Simulation summary

AuMoTa (space group Cmmm) / rSCAN (remark: doubtful: it includes the strain energy of another functional's geometry) / mixing enthalpy with respect to Fmmm Ta₂Au and Fmmm Mo₂Au: -91.11 meV/atom
Ga₄Co₃Mn (space group P4/mmm), +3% strain applied along the [001] axis / HISS / total magnetic moment per atom: 1.05 μ_B/atom